Simulation summary

compound	space group	functional	result
orthorhombic ZrSnSe3	Pnma, orthorhombic	r²SCAN+rVV10 shifted to the HSE06 gap	refractive index at 589 nm (along a) 3.81; refractive index at 589 nm (along b) 4.38; refractive index at 589 nm (along c) 3.76
monoclinic AgAuS4	P2/c, monoclinic	r²SCAN shifted to the HSE06 gap	refractive index at 589 nm (at 11° from a) 3.83; refractive index at 589 nm (along b) 2.86; refractive index at 589 nm (at 21° from c) 4.28
monoclinic ordered PuBr0.5Cl2.5	Pm, monoclinic	r²SCAN+rVV10 shifted to the HSE06 gap	refractive index at 589 nm (at 8° from a) 1.94; refractive index at 589 nm (nearly perpendicular to the ab plane) 1.95; refractive index at 589 nm (nearly perpendicular to the ac plane) 1.98
orthorhombic Rb2K2O(NO2)2	Immm, orthorhombic	r²SCAN shifted to the HSE06 gap	refractive index at 589 nm (along a) 1.47; refractive index at 589 nm (along b) 1.49; refractive index at 589 nm (along c) 1.49
trigonal BiSc(PO4)2	P-3m1, trigonal	r²SCAN shifted to the HSE06 gap + spin-orbit coupling	refractive index at 589 nm (across c) 1.93; refractive index at 589 nm (along c) 1.97
triclinic CaHAt2	P-1, triclinic	r²SCAN shifted to the HSE06 gap + spin-orbit coupling	refractive index at 589 nm (nearly perpendicular to the ab plane) 2.08; refractive index at 589 nm (at 38° from b) 2.14; refractive index at 589 nm (at 39° from a) 2.15
RbYbO2	R-3m	r²SCAN shifted to the HSE06 gap	refractive index at 589 nm (across c) 1.79; refractive index at 589 nm (along c) 1.72
trigonal FrRbSeO3	P-3m1, trigonal	r²SCAN shifted to the HSE06 gap	refractive index at 589 nm (across c) 1.75; refractive index at 589 nm (along c) 1.66
monoclinic Mg3HfTi2N6	C2/m, monoclinic	r²SCAN shifted to the HSE06 gap	refractive index at 589 nm (perpendicular to the ab plane) 2.87; refractive index at 589 nm (along b) 3.34; refractive index at 589 nm (along a) 3.34
MgCrV(PO4)2(OH)2	P-1	r²SCAN+U shifted to the HSE06 gap	refractive index at 589 nm (at 50° from a) 1.72; refractive index at 589 nm (at 41° from a) 1.75; refractive index at 589 nm (at 13° from b) 1.80
ilmenite-type ZnTiO3	R-3	r²SCAN shifted to the HSE06 gap	refractive index at 589 nm (across c) 2.32; refractive index at 589 nm (along c) 2.15
trigonal Cs2NaIrH6	P-3m1, trigonal	r²SCAN shifted to the HSE06 gap + spin-orbit coupling	refractive index at 589 nm (across c) 1.79; refractive index at 589 nm (along c) 1.77
monoclinic Tl2Ag2PtO6	C2/m, monoclinic	r²SCAN shifted to the HSE06 gap	refractive index at 589 nm (at 13° from c) 2.42; refractive index at 589 nm (at 11° from a) 2.76; refractive index at 589 nm (along b) 2.79
monoclinic C8H12Cl2CuN6	P21/c, monoclinic	r²SCAN+rVV10 shifted to the HSE06 gap	refractive index at 589 nm (perpendicular to the ab plane) 1.58; refractive index at 589 nm (along b) 1.69; refractive index at 589 nm (along a) 1.75
tetragonal Cs2ZnGeTe4	I-42m, tetragonal	r²SCAN+rVV10 shifted to the HSE06 gap	refractive index at 589 nm (across c) 2.95; refractive index at 589 nm (along c) 3.22
rhombohedral BiMg2HfO6	R3, rhombohedral	r²SCAN shifted to the HSE06 gap	refractive index at 589 nm (across c) 2.44; refractive index at 589 nm (along c) 2.31
triclinic Li2Pb9(P4O13)2(P2O7)2	P-1, triclinic	r²SCAN shifted to the HSE06 gap + spin-orbit coupling	refractive index at 589 nm (at 46° from c) 1.87; refractive index at 589 nm (at 25° from a) 1.88; refractive index at 589 nm (at 48° from b) 1.89
CsNaGe2	P21/c	r²SCAN shifted to the HSE06 gap	refractive index at 589 nm (nearly perpendicular to the bc plane) 3.95; refractive index at 589 nm (along b) 4.11; refractive index at 589 nm (at 6° from c) 4.39
Y2CS	P63/mmc	r²SCAN shifted to the HSE06 gap	refractive index at 589 nm (across c) 3.05; refractive index at 589 nm (along c) 3.44
HgI3	C2	r²SCAN shifted to the HSE06 gap + spin-orbit coupling	refractive index at 589 nm (at 6° from c) 2.40; refractive index at 589 nm (along b) 2.58; refractive index at 589 nm (nearly perpendicular to the bc plane) 3.87
monoclinic Cs2Cu2NpSe4	C2/m, monoclinic	r²SCAN+rVV10 shifted to the HSE06 gap	refractive index at 589 nm (nearly perpendicular to the ab plane) 2.50; refractive index at 589 nm (along b) 3.00; refractive index at 589 nm (at 3° from a) 3.78
monoclinic CsTlCrO4	P21/m, monoclinic	r²SCAN shifted to the HSE06 gap	refractive index at 589 nm (at 31° from c) 2.05; refractive index at 589 nm (at 18° from a) 2.16; refractive index at 589 nm (along b) 2.18
orthorhombic Cs2KInSb2	Ibam, orthorhombic	r²SCAN+rVV10 shifted to the HSE06 gap	refractive index at 589 nm (along a) 3.08; refractive index at 589 nm (along b) 3.12; refractive index at 589 nm (along c) 3.53
rhombohedral K4NdAc3S8	R-3m, rhombohedral	r²SCAN+rVV10 shifted to the HSE06 gap	refractive index at 589 nm (across c) 2.23; refractive index at 589 nm (along c) 2.11